Computed values

PrCrGe3 [P63/mmc, hexagonal]
functional: r2SCAN
electron occupation of the 5d subshell per praseodymium atom: 2.2
centre of gravity of the occupied Pr 5d states with respect to the Fermi energy: -3.68 eV
electron occupation of the 3d subshell per chromium atom: 5.1
centre of gravity of the occupied Cr 3d states with respect to the Fermi energy: -2.43 eV
electron occupation of the 4s subshell per germanium atom: 1.4
centre of gravity of the occupied Ge 4s states with respect to the Fermi energy: -9.26 eV

Y2Ir4AlSi3 [P-4m2]
functional: r2SCAN
electron occupation of the 4d subshell per yttrium atom: 2.0
centre of gravity of the occupied Y 4d states with respect to the Fermi energy: -3.00 eV
electron occupation of the 5d subshell per iridium atom: 8.2
centre of gravity of the occupied Ir 5d states with respect to the Fermi energy: -3.40 eV
electron occupation of the 3p subshell per aluminum atom: 2.1
centre of gravity of the occupied Al 3p states with respect to the Fermi energy: -4.11 eV

BaCdSn2F8 [P2/m, monoclinic]
functional: r2SCAN+rVV10
electron occupation of the 5p subshell per tin atom: 0.9
barycentre of the filled part of the Sn 5p band referenced to the valence band edge Ev: -3.96 eV
electron occupation of the 2p subshell per fluorine atom: 5.7
barycentre of the filled part of the F 2p band referenced to the valence band edge Ev: -4.12 eV

KNiAsCl6 [P312]
functional: r2SCAN+U+rVV10
electron occupation of the 4p subshell per arsenic atom: 2.2
electron occupation of the 3p subshell per chlorine atom: 5.5
barycentre of the filled part of the Cl 3p band referenced to the valence band edge Ev: -2.21 eV

Ni7Pt5 [C2/m, monoclinic]
functional: r2SCAN
electron occupation of the 3d subshell per nickel atom: 8.7
centre of gravity of the occupied Ni 3d states with respect to the Fermi energy: -2.17 eV
electron occupation of the 5d subshell per platinum atom: 9.0
centre of gravity of the occupied Pt 5d states with respect to the Fermi energy: -3.78 eV

La3Au2Zn4 [C2/m, monoclinic]
functional: r2SCAN
electron occupation of the 3d subshell per zinc atom: 9.9
centre of gravity of the occupied Zn 3d states with respect to the Fermi energy: -7.41 eV

Ba2BiAlO6 [R-3m]
functional: r2SCAN
electron occupation of the 3p subshell per aluminum atom: 0.6
barycentre of the filled part of the Al 3p band referenced to the valence band edge Ev: -3.46 eV
electron occupation of the 2p subshell per oxygen atom: 5.2
barycentre of the filled part of the O 2p band referenced to the valence band edge Ev: -1.90 eV

C10H12MnO4P [P-1, triclinic]
functional: r2SCAN+rVV10
electron occupation of the 3p subshell per phosphorus atom: 3.2
barycentre of the filled part of the P 3p band referenced to the valence band edge Ev: -2.90 eV
electron occupation of the 2p subshell per oxygen atom: 4.4
barycentre of the filled part of the O 2p band referenced to the valence band edge Ev: -6.19 eV

LiPb2IO6 [C2/m, monoclinic]
functional: r2SCAN
electron occupation of the 6s subshell per lead atom: 1.9
barycentre of the filled part of the Pb 6s band referenced to the valence band edge Ev: -5.32 eV
electron occupation of the 6p subshell per lead atom: 0.9
barycentre of the filled part of the Pb 6p band referenced to the valence band edge Ev: -3.10 eV
electron occupation of the 5p subshell per iodine atom: 1.4
barycentre of the filled part of the I 5p band referenced to the valence band edge Ev: -6.08 eV

SrAgF4 [C2/m]
functional: r2SCAN
electron occupation of the 4d subshell per silver atom: 9.3
barycentre of the filled part of the Ag 4d band referenced to the valence band edge Ev: -2.35 eV
electron occupation of the 2p subshell per fluorine atom: 5.7
barycentre of the filled part of the F 2p band referenced to the valence band edge Ev: -2.82 eV

LaCu3Au2 [P6/mmm, hexagonal]
functional: r2SCAN
electron occupation of the 5d subshell per gold atom: 9.6
centre of gravity of the occupied Au 5d states with respect to the Fermi energy: -5.24 eV

In4SnS7 [Pc]
functional: r2SCAN+rVV10
electron occupation of the 3p subshell per sulfur atom: 4.6
barycentre of the filled part of the S 3p band referenced to the valence band edge Ev: -2.22 eV

PdAsSe [P21/c, monoclinic]
functional: r2SCAN
electron occupation of the 4d subshell per palladium atom: 9.0
centre of gravity of the occupied Pd 4d states with respect to the Fermi energy: -3.83 eV
electron occupation of the 4s subshell per arsenic atom: 1.8
centre of gravity of the occupied As 4s states with respect to the Fermi energy: -11.14 eV
electron occupation of the 4p subshell per arsenic atom: 3.2
centre of gravity of the occupied As 4p states with respect to the Fermi energy: -4.05 eV

C22H36MnN6O12 [P-1, triclinic]
functional: r2SCAN+rVV10
electron occupation of the 2p subshell per nitrogen atom: 3.3
barycentre of the filled part of the N 2p band referenced to the valence band edge Ev: -6.21 eV
electron occupation of the 1s subshell per hydrogen atom: 0.6
barycentre of the filled part of the H 1s band referenced to the valence band edge Ev: -6.75 eV
electron occupation of the 3d subshell per manganese atom: 5.2
barycentre of the filled part of the Mn 3d band referenced to the valence band edge Ev: -1.93 eV

CePa9O20 [P-1, triclinic]
functional: r2SCAN
electron occupation of the 5d subshell per cerium atom: 1.2
centre of gravity of the occupied Ce 5d states with respect to the Fermi energy: -6.43 eV
electron occupation of the 4f subshell per cerium atom: 1.2
centre of gravity of the occupied Ce 4f states with respect to the Fermi energy: -1.09 eV
electron occupation of the 6d subshell per protactinium atom: 1.4
centre of gravity of the occupied Pa 6d states with respect to the Fermi energy: -6.97 eV

InGeS3 [C2/m, monoclinic]
functional: r2SCAN+rVV10
electron occupation of the 3p subshell per sulfur atom: 4.5
barycentre of the filled part of the S 3p band referenced to the valence band edge Ev: -3.10 eV

Mn2CuSnGe [Pmma, orthorhombic]
functional: r2SCAN
electron occupation of the 5p subshell per tin atom: 3.0
centre of gravity of the occupied Sn 5p states with respect to the Fermi energy: -3.54 eV
electron occupation of the 4s subshell per germanium atom: 1.6
centre of gravity of the occupied Ge 4s states with respect to the Fermi energy: -9.01 eV
electron occupation of the 4p subshell per germanium atom: 3.2
centre of gravity of the occupied Ge 4p states with respect to the Fermi energy: -3.44 eV

SrAgSn3 [I4mm, tetragonal]
functional: r2SCAN
electron occupation of the 4d subshell per silver atom: 9.8
centre of gravity of the occupied Ag 4d states with respect to the Fermi energy: -5.60 eV
electron occupation of the 5s subshell per tin atom: 1.6
centre of gravity of the occupied Sn 5s states with respect to the Fermi energy: -7.34 eV
electron occupation of the 5p subshell per tin atom: 2.9
centre of gravity of the occupied Sn 5p states with respect to the Fermi energy: -3.07 eV

LiSr2CuP2 [P-6m2, hexagonal]
functional: r2SCAN
electron occupation of the 3d subshell per copper atom: 9.8
barycentre of the filled part of the Cu 3d band referenced to the valence band edge Ev: -3.01 eV
electron occupation of the 3p subshell per phosphorus atom: 4.8
barycentre of the filled part of the P 3p band referenced to the valence band edge Ev: -2.32 eV

BaCo2Al5 [Immm, orthorhombic]
functional: r2SCAN
electron occupation of the 5p subshell per barium atom: 5.9
centre of gravity of the occupied Ba 5p states with respect to the Fermi energy: -13.17 eV
electron occupation of the 3d subshell per cobalt atom: 8.1
centre of gravity of the occupied Co 3d states with respect to the Fermi energy: -1.63 eV
electron occupation of the 3p subshell per aluminum atom: 2.3
centre of gravity of the occupied Al 3p states with respect to the Fermi energy: -2.96 eV

Rb2Sn2Te3 [C2/c]
functional: r2SCAN+rVV10
electron occupation of the 4p subshell per rubidium atom: 6.0
barycentre of the filled part of the Rb 4p band referenced to the valence band edge Ev: -11.84 eV
electron occupation of the 5s subshell per tin atom: 1.8
barycentre of the filled part of the Sn 5s band referenced to the valence band edge Ev: -6.23 eV
electron occupation of the 5p subshell per tin atom: 2.1
electron occupation of the 5s subshell per tellurium atom: 1.8

LaCoAl5 [P4/mmm, tetragonal]
functional: r2SCAN
electron occupation of the 5d subshell per lanthanum atom: 3.0
centre of gravity of the occupied La 5d states with respect to the Fermi energy: -2.43 eV
electron occupation of the 4f subshell per lanthanum atom: 0.1
centre of gravity of the occupied La 4f states with respect to the Fermi energy: -1.51 eV
electron occupation of the 3d subshell per cobalt atom: 8.0
centre of gravity of the occupied Co 3d states with respect to the Fermi energy: -1.72 eV

Pt6Cu5In [P2/m]
functional: r2SCAN
electron occupation of the 5p subshell per indium atom: 2.3
centre of gravity of the occupied In 5p states with respect to the Fermi energy: -4.54 eV

CsBeH3 [C2/m, monoclinic]
functional: r2SCAN
electron occupation of the 5p subshell per cesium atom: 5.9
barycentre of the filled part of the Cs 5p band referenced to the valence band edge Ev: -7.14 eV
electron occupation of the 1s subshell per hydrogen atom: 1.2
barycentre of the filled part of the H 1s band referenced to the valence band edge Ev: -1.55 eV